DFT results

| Crystal | Symmetry | Case | Method | Remark | ΔE_f [eV] |
|---|---|---|---|---|---|
| InGa | Pm-3m | neutral In-on-Ga antisite, 32-atom cell, Ga-rich | r²SCAN | - | -0.40 |
| ordered Hf0.8Zr0.2C | R-3m, No. 166 | Zr(Hf)[0] center (site 2 of 2), 30 atoms per supercell, pure elements as reference | GGA-PBEsol | doubtful: it includes the strain energy of another functional's geometry | 0.15 |
| AlSb2BiTe5 | P3m1, No. 156 | Te(Bi)[0] center, 36 atoms per supercell, pure elements as reference | rev-vdW-DF2 | - | 0.50 |
| InAl5N6 | Cm, No. 8 | V(Al)[0] center (site 4 of 5), 36 atoms per supercell, pure elements as reference | GGA-PBEsol | doubtful: the cell isn't fully relaxed | 9.29 |
| YGe2SbTe5 | P3m1 | neutral Te vacancy (next to 3 Ge and 3 Sb), 36-atom cell, from the pure elements | MACE-MPA-0 (machine-learned potential) | doubtful: it includes the strain energy of another functional's geometry | 1.84 |
| SnGeSiN4 | P2_1/m, No. 11 | Ge(Si)[0] center, 28 atoms per supercell, pure elements as reference | GGA-PBE | - | 2.31 |
| GaSc3O6 | R-3, No. 148 | V(Sc)[0] center (site 2 of 2), 40 atoms per supercell, pure elements as reference | GGA-PBE | - | 12.28 |
| ordered In0.5Ga0.25Al0.25N | P3m1, No. 156 | V(Al)[0] center, 32 atoms per supercell, pure elements as reference | GGA-PBEsol | - | 8.51 |
| TiMoN2 | P-6m2, No. 187 | Mo(Ti)[0] center, 36 atoms per supercell, pure elements as reference | r²SCAN+rVV10 | doubtful: it includes the strain energy of another functional's geometry | 2.09 |
| MnFeCoGa | F-43m, No. 216 | Fe(Co)[0] center, 32 atoms per supercell, pure elements as reference | MACE-MPA-0 (machine-learned potential) | - | 0.31 |
| PtPd3Ni2Si3 | Amm2, No. 38 | V(Ni)[0] center, 36 atoms per supercell, pure elements as reference | r²SCAN | doubtful: it includes the strain energy of another functional's geometry | 1.24 |
| NbW2 | I4/mmm, No. 139 | V(Nb)[0] center, 27-atom supercell at -1.6% equibiaxial strain parallel to (001), Nb-rich growth conditions | GGA-PBE | - | 4.62 |
| ordered In0.5Ga0.5S0.5Se0.5 | - | V(Ga)[0] center in a sheet, 36 atoms per supercell, pure elements as reference | vdW-DF-C09 | doubtful: it includes the strain energy of another functional's geometry | 2.30 |
| ordered Mg0.25Cd0.5Zn0.25S | P3m1, No. 156 | V(S)[0] center (next to 1 Mg and 3 Zn), 32 atoms per supercell, pure elements as reference | r²SCAN+D3(BJ) | - | 4.50 |
| rutile iridium dioxide | - | O(i)[0] center, 24-site supercell, μ_O at the O-rich limit | GGA-PBEsol | - | 3.57 |
| Mg2ZnO3 | P2_1/m, No. 11 | V(O)[0] center (next to 4 Mg and 2 Zn), 24 atoms per supercell, pure elements as reference | PBEsol+D3(BJ) | doubtful: it includes the strain energy of another functional's geometry | 6.13 |
| rutile GeO2 | P42/mnm | neutral Ge vacancy, 24-atom cell, Ge-rich | SevenNet-0+D3(BJ) (machine-learned potential) | - | 11.97 |
| Cd3SSe2 | P-3m1, No. 164 | Se(S)[0] center, 24 atoms per supercell, pure elements as reference | GGA-PBE | doubtful: it includes the strain energy of another functional's geometry | 0.19 |
| Pt3TeS3Se2 | Cm, No. 8 | S(Pt)[0] center (next to 3 S, 1 Se and 2 Te), 27 atoms per supercell, pure elements as reference | GGA-PBE | doubtful: it includes the strain energy of another functional's geometry | 1.70 |
| HfZr3C3N | R3m | neutral C vacancy (site 2 of 3), 32-atom cell, from the pure elements | GGA-PBEsol | - | 1.52 |
| Tl3SbS3 | R3m, No. 160 | V(Sb)[0] center, 28 atoms per supercell, pure elements as reference | rev-vdW-DF2 | doubtful: it includes the strain energy of another functional's geometry | 3.41 |
| ordered GeS1.75Se0.25 | R3m, No. 160 | V(Ge)[0] center (next to 6 S), 24 atoms per supercell, pure elements as reference | r²SCAN | doubtful: it includes the strain energy of another functional's geometry | 4.77 |
| Ti2CO | R-3m, No. 166 | V(C)[0] center, 28 atoms per supercell, pure elements as reference | GGA-PBE | doubtful: it includes the strain energy of another functional's geometry | 2.45 |
| ordered Hf0.25Zr0.25Ti0.5N | I-4m2, No. 119 | V(Ti)[0] center (site 1 of 2), 32 atoms per supercell, pure elements as reference | PET-MAD-S 1.6 (machine-learned potential) | - | 2.42 |
| SiGe5N8 | Pm | neutral Si-on-Ge antisite (site 2 of 5), 28-atom cell, from the pure elements | GGA-PBEsol | - | -2.32 |
| δ′-niobium mononitride | - | N(i)[0] center, 36-site supercell, μ_N at the N-rich limit | PBE+D2 | doubtful: it includes the strain energy of another functional's geometry | 3.93 |
| Y3Pd4 | R-3, No. 148 | V(Pd)[0] center (site 1 of 3), 28-site supercell, μ_Pd at the Pd-rich limit | GGA-PBEsol | - | 1.58 |
| ordered W0.5Mo0.5Si2 | Pmmn, No. 59 | V(Mo)[0] center, 24 atoms per supercell, pure elements as reference | DFT-LDA | doubtful: it includes the strain energy of another functional's geometry | 4.12 |
| Mg3ZnN | R-3m, No. 166 | C(i)[0] center, 40 atoms per supercell, pure elements as reference | PET-OMAD-S (machine-learned potential) | - | 1.88 |
| ordered Mg0.5Zn0.5O | Pmc2_1, No. 26 | V(Mg)[0] center, 32 atoms per supercell, pure elements as reference | MACE-MPA-0+D3(BJ) (machine-learned potential) | - | 7.16 |
| ZrSSe | P3m1 | neutral S vacancy, 27-atom cell, from the pure elements | DFT-LDA | doubtful: it includes the strain energy of another functional's geometry | 3.52 |
| LiAuI4 | P2_1/c, No. 14 | V(I)[0] center (2-fold site), 24 atoms per supercell, pure elements as reference | MACE-MPA-0+D3(BJ) (machine-learned potential) | - | 1.23 |